Calculated properties

compound; symmetry; theory; result
NiRh4Ga3; R-3m; r2SCAN meta-GGA; "unscreened plasma energy of free electrons 3.91 eV; least unscreened plasma energy over polarisations 3.53 eV; lowest plasmon 19.71 eV; sunlight absorbed by an opaque piece 44 %; daylight through a 10 nm film 20 %; width of hyperbolic range 0.00 eV"
CaHgSn; P6_3mc; r2SCAN meta-GGA; "unscreened plasma energy of free electrons 1.63 eV; least unscreened plasma energy over polarisations 1.19 eV; lowest plasmon 11.20 eV; sunlight absorbed by an opaque piece 44 %; daylight through a 10 nm film 9 %; width of hyperbolic range 0.00 eV"
V6RuRh; Cmmm; r2SCAN meta-GGA; "unscreened plasma energy of free electrons 4.55 eV; least unscreened plasma energy over polarisations 4.41 eV; lowest plasmon 10.53 eV; plasmonic quality −ε1/ε2 at 633 nm 0.35; sunlight absorbed by an opaque piece 33 %; daylight through a 10 nm film 15 %"
Ca2CuAg; P21/m; r2SCAN meta-GGA; "unscreened plasma energy of free electrons 4.93 eV; least unscreened plasma energy over polarisations 4.19 eV; lowest plasmon 8.69 eV; plasmonic quality −ε1/ε2 at 633 nm 0.84; sunlight absorbed by an opaque piece 30 %; daylight through a 10 nm film 42 %"
ScZrCo2; P4/mmm; r2SCAN meta-GGA; "unscreened plasma energy of free electrons 4.54 eV; lowest plasmon 14.04 eV; sunlight absorbed by an opaque piece 50 %; daylight through a 10 nm film 24 %; width of hyperbolic range 0.00 eV; mean interband ε2 from 800 to 2500 nm 13"
InAl2Ge2; P-3m1; r2SCAN meta-GGA; "unscreened plasma energy of free electrons 4.93 eV; least unscreened plasma energy over polarisations 4.87 eV; lowest plasmon 14.28 eV; sunlight absorbed by an opaque piece 41 %; daylight through a 10 nm film 10 %; width of hyperbolic range 0.00 eV"
Ca3Al2Sn2; Immm; r2SCAN meta-GGA; "unscreened plasma energy of free electrons 2.59 eV; least unscreened plasma energy over polarisations 1.13 eV; lowest plasmon 12.43 eV; sunlight absorbed by an opaque piece 56 %; daylight through a 10 nm film 23 %; width of hyperbolic range 0.48 eV"
ZrV5Mo6; Immm; r2SCAN meta-GGA; "unscreened plasma energy of free electrons 6.48 eV; least unscreened plasma energy over polarisations 5.49 eV; lowest plasmon 11.24 eV; plasmonic quality −ε1/ε2 at 633 nm 0.08; sunlight absorbed by an opaque piece 32 %; daylight through a 10 nm film 15 %"
AgPd3Te6; R3; r²SCAN+rVV10; "unscreened plasma energy of free electrons 3.07 eV; least unscreened plasma energy over polarisations 2.90 eV; lowest plasmon 16.64 eV; plasmonic quality −ε1/ε2 at 633 nm 0.40; sunlight absorbed by an opaque piece 34 %; daylight through a 10 nm film 23 %"
Fe4Co; I4/m; r2SCAN meta-GGA; "unscreened plasma energy of free electrons 6.26 eV; least unscreened plasma energy over polarisations 6.19 eV; lowest plasmon 7.03 eV; plasmonic quality −ε1/ε2 at 633 nm 0.10; sunlight absorbed by an opaque piece 38 %; daylight through a 10 nm film 25 %"
Ga12Al6Sn; R-3m; r2SCAN meta-GGA; "unscreened plasma energy of free electrons 6.31 eV; least unscreened plasma energy over polarisations 6.23 eV; lowest plasmon 14.20 eV; plasmonic quality −ε1/ε2 at 633 nm 1.5; sunlight absorbed by an opaque piece 14 %; daylight through a 10 nm film 10 %"
HfZr2P2; P4/mbm; r2SCAN meta-GGA; "unscreened plasma energy of free electrons 2.88 eV; least unscreened plasma energy over polarisations 2.82 eV; lowest plasmon 19.11 eV; plasmonic quality −ε1/ε2 at 633 nm 0.05; sunlight absorbed by an opaque piece 44 %; daylight through a 10 nm film 30 %"
YZnIn; P-6m2; r2SCAN meta-GGA; "unscreened plasma energy of free electrons 4.88 eV; least unscreened plasma energy over polarisations 4.55 eV; lowest plasmon 12.96 eV; sunlight absorbed by an opaque piece 46 %; daylight through a 10 nm film 33 %; width of hyperbolic range 0.00 eV"
Ca3Ir; Cmcm; r²SCAN+rVV10; "unscreened plasma energy of free electrons 3.13 eV; least unscreened plasma energy over polarisations 2.87 eV; lowest plasmon 9.85 eV; plasmonic quality −ε1/ε2 at 633 nm 0.08; sunlight absorbed by an opaque piece 46 %; daylight through a 10 nm film 35 %"
SrPd4As3; P4/mmm; r2SCAN meta-GGA; "unscreened plasma energy of free electrons 4.70 eV; least unscreened plasma energy over polarisations 4.36 eV; lowest plasmon 14.12 eV; plasmonic quality −ε1/ε2 at 633 nm 0.04; sunlight absorbed by an opaque piece 44 %; daylight through a 10 nm film 36 %"
CaMg5Zn2; Immm; r2SCAN meta-GGA; "unscreened plasma energy of free electrons 5.88 eV; least unscreened plasma energy over polarisations 5.04 eV; lowest plasmon 11.04 eV; plasmonic quality −ε1/ε2 at 633 nm 0.96; sunlight absorbed by an opaque piece 24 %; daylight through a 10 nm film 21 %"